Calculated properties

hafnium telluride Hf$_{3}$Te$_{2}$ (space group I4/mmm), Mg replacing Hf (MgHf) (13-fold site), substitution level 1/15 by mBEEF (remark: doubtful: it includes the strain energy of another functional's geometry) -> substitution energy E$_{sub}$ 0.81 eV
barium iridium oxide Ba$_{2}$IrO$_{4}$ (space group I4/mmm), P replacing Ir (PIr), substitution level 1/5 by DFT-r2SCAN (remark: doubtful: it includes the strain energy of another functional's geometry) -> substitution energy E$_{sub}$ -4.32 eV
RhIn2S4 (space group Imma), P substituting for S (next to 3 In and 1 Rh), 1 in 16 by DFT-r2SCAN -> substitution energy E$_{sub}$ 0.95 eV
intermetallic PdSn$_{5}$ (space group Fmmm), Ga replacing Sn (GaSn) (site 1 of 3), substitution level 1/20 by MACE-MPA-0 (machine-learned potential) -> substitution energy E$_{sub}$ -0.05 eV